- Hg₃F₂ [No. 205]: r2SCAN+D4 V/N 22.5 A^3/atom
- Mn2NH [P4/mmm]: r2SCAN meta-GGA ρ 6.00 g/cm^3, energy above the convex hull of competing phases 20 meV atom⁻¹, crystal binding energy relative to isolated atoms 3.76 eV atom⁻¹, N(EF) 0.32 per eV per atom